Simulation summary

| Formula | System | Method | Remark | Energy of the transition state relative to the gas-phase reactant [eV] |
|---|---|---|---|---|
| the reaction HCOOH* → HCOO* + H* on Mo(110) precovered with 1.7 C6H6 per nm² | 1.75 nm² cell | optB88-vdW//rev-vdW-DF2 | the same calculation in rev-vdW-DF2 missed its lab check on clean surfaces' barriers; any barrier to entering the layer is left out | -1.13 |
| reaction RuCp2* → Ru(cyclo[CCHCHCHCH])(Cp)* + H* on Ru(10-15) precovered with 1.8 (Cp) per nm² | 1.69 nm² cell | RPBE//rev-vdW-DF2 | - | 1.04 |